EAM (force field) gives Al₅Cu₃Pt₂ [P4/mmm] (+3.6% axial strain in the [110] direction) (remark: doubtful: it relaxed to a cell whose proportions differ from the given one's by over 8%) a volume of 15.0 Å³ per atom.